Calculated properties

* monoclinic hafnium oxide (space group P21/c), tungsten on the hafnium site paired with a missing hafnium atom (WHf–VHf), charge -1, spin 1/2, about C1 symmetry, nucleus: Hf with 7 O at 2.05 to 2.21 Å, 2.11 Å from the atom with the most spin: PBEsol on HSE06 geometries (remark: this charge is never the stable one; the isotropic part lacks core polarization) isotropic hyperfine coupling constant of ¹⁷⁷Hf -23.8 MHz, ¹⁷⁷Hf anisotropic hyperfine parameter b (A∥ = a + 2b) -0.20 MHz